According to ωB97M-V//r²SCAN+rVV10, the reaction O-H* + ZrCp(NMe2)3 → O-Zr(C5H5)(NMe2)2* + HNMe2 (ZrCp(NMe2)3 = (cyclopentadienyl)tris(dimethylamido)zirconium) at a full inhibitor layer of butanethiol (bound by BuSH + OH* → C4H9S* + H2O; 3.3 per nm²), less one molecule per cell, on OH-terminated amorphous HfO2 (6.7 OH nm⁻²) (1.19 nm² cell) (remark: not checked against measurements; one patch of a glass that a learned potential made) has an E(adsorbed products) − E(separated reactants) of -1.69 eV.
At the rev-vdW-DF2//r²SCAN+rVV10 level, the reaction C4H7O* + H2O → butanal + OH* at a full inhibitor layer of butanal (bound by butanal → C4H7O* + H*; 3.8 per nm²) on bare C54-TiSi2(001) (1.57 nm² cell) (remark: r2SCAN+rVV10 missed its lab check on layers' densities and losses; the slab has a lower form) shows an E(adsorbed products) − E(separated reactants) of -0.94 eV, a reaction energy between isolated reactants and isolated products of 0.33 eV and a ΔE_des (gaseous product) of 1.28 eV.
According to r²SCAN+rVV10, the reaction Mo(CO)6 → Mo(CO)5* + CO* at a full inhibitor layer of (dimethylamino)dimethyl(octyl)silane (bound by SiMe2(nOct)(NMe2) → SiC12H28N* + ½ H2; 1.1 per nm²) on TiN (100), bare (1.78 nm² cell) (remark: not checked against measurements; its electronic state is in doubt) has an E(adsorbed products) − E(separated reactants) of -1.15 eV.
At the ωB97M-V//r²SCAN+rVV10 level, the reaction Ru(EtCp)2 → RuC14H17* + H* (Ru(EtCp)2 = bis(ethylcyclopentadienyl)ruthenium) at a full inhibitor layer of aniline (bound by aniline → C6H6N* + H*; 1.4 per nm²), less one molecule per cell, on amorphous SiO2 dried to 1.4 free OH per nm², with strained Si atoms exposed (1.45 nm² cell) (remark: not checked against measurements; one patch of a glass that a learned potential made; the slab has a lower form) shows an E(adsorbed products) − E(separated reactants) of -2.17 eV.
According to r²SCAN+rVV10, the reaction [C6H17N2Si]* + HfCp2Me2 → Me* + [C6H17N2Si]Hf(C5H5)2Me* (HfCp2Me2 = bis(cyclopentadienyl)dimethylhafnium) at a full inhibitor layer of bis(dimethylamino)dimethylsilane (bound by SiMe2(NMe2)2 → SiC6H17N2* + ½ H2; 1.9 per nm²) on bare Ru(0001) slab (1.57 nm² cell) (remark: not checked against measurements) has an E(adsorbed products) − E(separated reactants) of 0.25 eV.
According to r²SCAN+rVV10, the reaction Hf(NMe2)4 → C8H23HfN4* + H* (by C-H scission; Hf(NMe2)4 = tetrakis(dimethylamido)hafnium) at a full inhibitor layer of butanethiol (bound by BuSH → C4H9S* + ½ H2; 5.9 per nm²), less one molecule per cell, on bare Cu(100) slab (1.01 nm² cell) (remark: not checked against measurements; a product has no bond to the surface, and might desorb; the reference layer relaxed to a lower form) has an E(adsorbed products) − E(separated reactants) of 0.65 eV.
At the r²SCAN+rVV10 level, the reaction WF6 → WF5* + F* at a full inhibitor layer of acetylacetone (enol) (bound by Hacac → C5H7O2* + ½ H2; 2.7 per nm²) on bare W(110) slab (1.48 nm² cell) (remark: not checked against measurements; the inhibitors move aside, over an unknown barrier) shows an E(adsorbed products) − E(separated reactants) of 0.18 eV.
According to rev-vdW-DF2//r²SCAN+rVV10, the reaction SiHCl3 → SiHCl2* + Cl* (with one of the surface's OH pulled off it and onto the Si, so that the unit has no bond to the surface) on OH-terminated amorphous Al2O3 (7.2 OH nm⁻²) (1.11 nm² cell) (remark: not checked against measurements; a product has no bond to the surface, and might desorb; one patch of a glass that a learned potential made; other bonds change too; the slab has a lower form) has an E(adsorbed products) − E(separated reactants) of -0.87 eV.
At the r²SCAN+rVV10 level, the reaction [C2H6N]* + Ru(EtCp)2 → EtCp* + [C2H6N]Ru(EtCp) (Ru(EtCp)2 = bis(ethylcyclopentadienyl)ruthenium) at a full inhibitor layer of (dimethylamino)trimethylsilane (bound by SiMe3(NMe2) → SiC3H9* + C2H6N*; 1.1 per nm²) on (2×1)-O/Mo(110) with 1/2 ML of O at 3-fold sites (1.82 nm² cell) (remark: not checked against measurements; a structure isn't fully relaxed) shows a reaction energy between isolated reactants and isolated products of 3.15 eV.
At the HSE06-D3(BJ)//r²SCAN+rVV10 level, the reaction Mo(cht)(CO)2* + H2 → MoH(CO)2(cht·H)* on β-Si3N4(0001) with 6.0 OH and 6.0 NH per nm², carrying the product of Mo(cht)(CO)3 → Mo(cht)(CO)2* + CO (1.50 nm² cell) (remark: not checked against measurements; the precursor's own reaction is doubtful; the slab has a lower form) shows an E(adsorbed products) − E(separated reactants) of 0.91 eV.
According to r²SCAN+rVV10, the reaction Hf(OtBu)4 → Hf(OtBu)3* + OtBu* (with one of the surface's OH pulled off it and onto the Hf in the product's settled form; Hf(OtBu)4 = tetrakis(tert-butoxo)hafnium) on OH-terminated amorphous InGaZnO4 (6.9 OH nm⁻²) (2.33 nm² cell) (remark: not checked against measurements; one patch of a glass that a learned potential made; the slab has a lower form) has a ΔE, separated reactants → adsorbed products, annealed surface of -1.82 eV.
At the HSE06-D3(BJ)//r²SCAN+rVV10 level, the reaction Mo(PhEt)* + H2 → Mo(H2)* + PhEt on amorphous WO3 with 4.1 OH per nm² (a model of tungsten's native oxide), carrying the product of Mo(PhEt)2 → Mo(PhEt)* + PhEt (1.46 nm² cell) (remark: not checked against measurements; one patch of a glass that a learned potential made; the precursor's own reaction is doubtful) shows a reaction energy between isolated reactants and isolated products of 1.57 eV and an energy of the separated products relative to the separated reactants, with surface annealing of 1.19 eV.
According to optB88-vdW//r²SCAN+rVV10, the reaction O-H* + MoCl5 → O-MoCl4* + HCl at a full inhibitor layer of (dimethylamino)trimethylsilane (bound by SiMe3(NMe2) + H* → SiC3H9* + C2H7N; 2.7 per nm²) on amorphous MoO3 with 4.1 OH/nm² (model of the native oxide on Mo) (1.46 nm² cell) (remark: not checked against measurements; a product has no bond to the surface, and might desorb; a surface atom is drawn up, over an unknown barrier; an electron may have moved between the precursor and the surface; its electronic state is in doubt; may be too low, as electrons probably enter the slab's coarsely sampled conduction band; one patch of a glass that a learned potential made) has a reaction energy between isolated reactants and isolated products of -0.91 eV.